DFT results

## bare Rh(111), surface Rh atom (bonded to 9 Rh, and to F of the adsorbate; level with the adsorbate-free surface's top heavy atom; one of 2 alike) beside intact adsorbed SF4, coverage 1.01 per nm²
r2SCAN on r2SCAN+rVV10 geometries results
Bader charge of Rh (ground state): 0.13 e
Bader charge of Rh (with the core hole, counting its charge): -0.01 e